DFT results

We ran r2SCAN-L on La2Ge2Se in R-3m (+2.25% shear strain between [0001] and [11-20]) (remark: doubtful: the cell isn't fully relaxed) and found that its calculated band gap is 0.00 eV.

We ran HISS on ZrTi2Pd in P4/mmm and found that its calculated band gap is 0.00 eV.

We ran HSE on Lu₂Ba₃O₇ in I4/mmm, no. 139 (at 6 gigapascals) and found that its calculated band gap is 0.00 eV.

When GaB2As2Sb in P3m1 is calculated with DFT-LDA, the calculated band gap is 0.38 eV.

We ran SG4 on Nb₇Ta₂ in C2/m, no. 12 and found that its calculated band gap is 0.00 eV.

When Bi₂CaO₄ in R3̄m, no. 166 (lattice fixed to that of SrBi₂O₄) is calculated with r²SCAN, the calculated band gap is 2.74 eV.

We ran HSE on Cu2AlBS4 in I-4 and found that its calculated band gap is 3.02 eV.

When Ga₃Al₃Ni₄V₂ in I4/mmm, no. 139 is calculated with HSE, the calculated band gap is 0.00 eV.